Relaxed structures from a DFT study of the reaction Ni(CH2CHCH2)2* → Ni(CH2CHCH2)* + CH2CHCH2* on Ni/Si-terminated NiSi(111) precovered with 5.2 I per nm²

They can include metastable forms and reference structures, such as a clean host or a free molecule. Learned potentials proposed many of the starting structures, and made any amorphous part.

A slab (I6Ni42Si48), relaxed in rev-vdW-DF2 with the first 51 atoms held:
96
Lattice="12.2077 0 0 -3.6401 9.4845 0 0 0 27.5" pbc="T T F"
Si 10.925 0.632 6
Si 5.643 3.794 6
Si 0.36 6.955 6
Ni 10.224 2.833 6.214
Ni 4.942 5.995 6.214
Ni -0.341 9.156 6.214
Si 5.426 0.475 6.349
Si 0.144 3.637 6.349
Si 7.069 6.798 6.349
Si 1.746 1.488 6.425
Si 8.671 4.65 6.425
Si 3.389 7.811 6.425
Ni 3.874 2.291 6.56
Ni -1.409 5.453 6.56
Ni 5.516 8.614 6.56
Si 8.455 1.331 6.774
Si 3.172 4.492 6.774
Si -2.11 7.654 6.774
Ni 6.365 2.25 7.511
Ni 1.083 5.412 7.511
Ni 8.008 8.573 7.511
Ni -0.119 1.743 7.78
Ni 6.806 4.905 7.78
Ni 1.523 8.066 7.78
Si 9.998 2.662 8.517
Si 4.716 5.824 8.517
Si -0.567 8.985 8.517
Ni 2.372 1.702 8.731
Ni 9.297 4.863 8.731
Ni 4.015 8.025 8.731
Si 6.102 0.357 8.942
Si 4.499 2.505 8.866
Si 0.82 3.518 8.942
Si -0.783 5.667 8.866
Si 7.745 6.68 8.942
Si 6.142 8.828 8.866
Ni 8.229 1.16 9.077
Ni 2.947 4.321 9.077
Ni -2.336 7.483 9.077
Si 0.603 0.2 9.291
Si 7.528 3.361 9.291
Si 2.246 6.522 9.291
Ni 10.721 1.119 10.028
Ni 5.438 4.28 10.028
Ni 0.156 7.441 10.028
Ni 4.236 0.612 10.296
Ni -1.046 3.773 10.296
Ni 5.879 6.934 10.296
Si 2.147 1.531 11.033
Si 9.072 4.692 11.033
Si 3.789 7.854 11.033
Ni 1.422 3.721 11.236
Ni 8.346 6.907 11.226
Ni 6.715 0.579 11.29
Si 8.859 1.407 11.391
Si 5.158 2.398 11.393
Si 3.574 4.535 11.408
Si -1.719 7.676 11.383
Si 6.794 8.72 11.438
Si -0.109 5.539 11.459
Ni 2.043 6.313 11.53
Ni 0.374 0.004 11.563
Ni 7.306 3.209 11.623
Si -0.333 2.221 11.824
Si 6.605 5.408 11.802
Si 1.312 8.523 11.818
Ni -0.805 9.463 12.538
Ni 9.756 3.169 12.675
Ni 4.433 6.271 12.718
Ni 3.273 2.667 12.804
Ni -2.015 5.791 12.812
Ni 4.931 8.953 12.823
Si 6.536 0.238 13.648
Ni 5.737 2.468 13.585
Si 1.28 3.511 13.644
Ni 0.476 5.76 13.641
Si 8.177 6.641 13.597
Ni 7.379 8.843 13.645
Si 0.954 0.112 13.891
Si 2.536 6.625 13.879
Si 9.48 1.211 14.009
Si 7.842 3.04 14.03
Ni 6.427 5.019 13.991
Si -1.14 7.553 13.962
Si 4.131 1.034 14.141
Ni -0.486 1.943 14.061
Si 4.241 4.272 14.124
Ni 1.037 8.287 14.059
Si -1.077 4.222 14.28
Si 5.766 7.316 14.297
I 7.39 4.292 16.327
I 10.721 1.239 16.392
I 3.956 0.056 16.487
I 3.237 4.101 16.489
I 4.917 7.58 16.65
I -1.005 5.098 16.664
